Formula & Symmetry & Case & Theory & D(E) averaged from about 0.2 eV below to about 0.2 eV above EF [states/eV per atom] \\
\hline
tetragonal Hf4PdCu (110) surface & P4/mmm & 9.0 Å thick & N12 & 0.970 \\